Calculated properties

According to r²SCAN, Zn2(HCO2)3(OH) (space group P1, triclinic) has a magnetic moment per atom of 0.0 μB/atom.
According to r²SCAN, Li4(O2)F3 (space group C2/m, monoclinic) has a magnetic moment per atom of 0.0 μB/atom.
At the r2SCAN+rVV10 level, CrTeI (space group I4_1md, tetragonal) shows a magnetic moment per atom of 1.0 μB/atom.
According to rev-vdW-DF2, LiBH4 (space group F-43m) has a magnetic moment per atom of 0.0 μB/atom.
At the r²SCAN level, Ho2CrO6 (space group P2_1/m, monoclinic) (remark: 4f moments left out) shows a magnetic moment per atom of 0.0 μB/atom.
At the r2SCAN+rVV10 level, CsKSnF4 (space group Pnma, orthorhombic) shows a magnetic moment per atom of 0.0 μB/atom.
At the r²SCAN level, ScZrCN (space group P4/nmm) shows a magnetic moment per atom of 0.0 μB/atom.
At the GGA-PBE level, ZrPH (space group P-6m2, hexagonal) shows a magnetic moment per atom of 0.0 μB/atom.
At the r2SCAN+rVV10 level, BaAcTe2 (space group P4/mmm) shows a magnetic moment per atom of 0.0 μB/atom.
According to GGA-PBE, CsSiI3 (space group R3m, rhombohedral) has a magnetic moment per atom of 0.0 μB/atom.
At the r²SCAN level, NaLiMoO4 (space group Imma, orthorhombic) shows a magnetic moment per atom of 0.0 μB/atom.
At the r2SCAN+rVV10 level, ScSbCl6 (space group R3, rhombohedral) shows a magnetic moment per atom of 0.0 μB/atom.